Computed values

When monoclinic Rb2PH2 in Cm, #8 is calculated with r2SCAN, the average volume per atom is 27.0 A^3/atom.